* trigonal Ta2Nb3V2N7 in P3m1, no. 156: HSE06 (remark: doubtful: it includes the strain energy of another functional's geometry) formation energy -1.3 eV atom⁻¹